DFT results

- B8 Fe6 Nb7 (space group #175): r²SCAN total magnetic moment per atom 0.00 Bohr magnetons per atom